Simulation summary

At the SCAN+rVV10 level, VTi6Sb2 [P-62m] shows an electronic density of states near the Fermi level (within about 0.4 eV) of 0.953 states/eV per atom.

At the HSE06 hybrid DFT level, the O_N defect (site 3 of 5) in Nb4Hf3C2N5 [P1] (1 of 10 replaced) (remark: doubtful: the cells may differ in a second way, such as a distortion that only some of them made, so their differences needn't come from the stated change) shows an electronic density of states near the Fermi level (within about 0.4 eV) of 0.209 states/eV per atom.

According to r2SCAN meta-GGA, F substituting for O (site 4 of 6) in Ca2AgTeO6 [P1] (1 in 18) has an electronic density of states near the Fermi level (within about 0.4 eV) of 0.292 states/eV per atom.

According to r2SCAN meta-GGA, the As_Si defect (next to 3 Co and 6 Zr) in CoZrSi [P2_1/m] (1 of 12 replaced) (remark: doubtful: the average over energy may be far from the value at the Fermi level itself, and can even change the other way) has an electronic density of states near the Fermi level (within about 0.4 eV) of 0.664 states/eV per atom.

According to DFT (PBEsol), the neutral Se_Cd defect (site 1 of 2) in SnCd3Se4 [P4/mmm] (32-atom supercell) has an electronic density of states near the Fermi level (within about 0.4 eV) of 0.189 states/eV per atom.

According to r2SCAN meta-GGA, Ga3Sc4Si [Pmm2] has an electronic density of states near the Fermi level (within about 0.4 eV) of 0.668 states/eV per atom.

At the DFT (PBEsol) level, the neutral V_Au defect (next to 6 Au, 2 La and 4 Zn) in Zn5Au7La [C2] (26-atom supercell) shows an electronic density of states near the Fermi level (within about 0.4 eV) of 0.364 states/eV per atom.

According to r2SCAN meta-GGA, the Se_B defect (site 1 of 2) in beta-MoB2 [R-3m] (1 of 16 replaced) has an electronic density of states near the Fermi level (within about 0.4 eV) of 0.252 states/eV per atom.

According to DFT-LDA, As substituting for Sn in GeSi2C2Sn [P63mc] (1 in 8) has an electronic density of states near the Fermi level (within about 0.4 eV) of 0.161 states/eV per atom.

According to DFT (PBEsol), Ni substituting for Rh (site 1 of 2) in V5Rh4Pd [P4/mmm] (12.5% Ni) has an electronic density of states near the Fermi level (within about 0.4 eV) of 1.030 states/eV per atom.

According to DFT-LDA, ordered Hf0.75Ti0.25As [P3m1] has an electronic density of states near the Fermi level (within about 0.4 eV) of 0.382 states/eV per atom.

According to DFT (PBEsol), a neutral Hf interstitial in TiHf2NbO8 [P1] (36-atom cell) has an electronic density of states near the Fermi level (within about 0.4 eV) of 0.310 states/eV per atom, a spin polarization ratio near the Fermi energy of 16.84 %, a net spin magnetisation per cell of 1.072 Bohr magnetons and a maximum local spin moment of 0.333 Bohr magnetons.

According to DFT (PBEsol), the neutral Ni_In defect (11-fold site) in In4Ni2Sc3 [P-6] (27-atom supercell) has an electronic density of states near the Fermi level (within about 0.4 eV) of 0.520 states/eV per atom.

At the r2SCAN meta-GGA level, the Ag_Pd defect in PdScP [P31m] (1 of 9 replaced) (remark: doubtful: the average over energy may be far from the value at the Fermi level itself, and can even change the other way) shows an electronic density of states near the Fermi level (within about 0.4 eV) of 0.197 states/eV per atom.

At the DFT (PBEsol) level, Pb2Sn2TiTa11 [C2] shows an electronic density of states near the Fermi level (within about 0.4 eV) of 1.002 states/eV per atom and a ΔE_mix vs. F4132 Ti6SnPb and F4132 Ta6SnPb of 4.637 meV per atom.

At the rev-vdW-DF2 level, the Pb_Ir defect in IrLaSiN [P4/nmm] (1 of 8 replaced) shows an electronic density of states near the Fermi level (within about 0.4 eV) of 0.333 states/eV per atom.